Calculated properties

compound; symmetry; system; method; result
ordered Ge0.25Si0.75; P-4m2, No. 115; indium substitutional on germanium, alloy with an ordered atomic arrangement; HSE06; "distance from the In atom to its nearest neighbour, Si (charge 0) 2.51 Å; displacement of the In atom from the lattice site (charge 0) 0.04 Å; distance from the In atom to its nearest neighbour, Si (charge -1) 2.52 Å; displacement of the In atom from the lattice site (charge -1) 0.00 Å"
3C-carborundum; -; indium substitutional on carbon; HSE06; "distance from the In atom to its nearest neighbour, Si (charge +4) 2.39 Å; displacement of the In atom from the lattice site (charge +4) 0.16 Å; distance from the In atom to its nearest neighbour, Si (charge +3) 2.36 Å; displacement of the In atom from the lattice site (charge +3) 0.15 Å; distance from the In atom to its nearest neighbour, Si (charge +2) 2.35 Å; displacement of the In atom from the lattice site (charge +2) 0.02 Å"